First-principles data

- Mg2MnCl6 (C2/m), sheet, 1 layer: r2SCAN+rVV10 average nearest-neighbor distance 2.504 Å, thickness d from the bottommost to the topmost atom 2.776 Å, length of lattice vector a 3.635 Å, length of lattice vector b 18.89 Å
- Co2EuP2 (100) surface (I4/mmm), 7.6 Å film: PBEsol average nearest-neighbor distance 2.283 Å, separation of the film's two opposite outermost atomic planes 6.111 Å, minimum distance between any two atoms 2.113 Å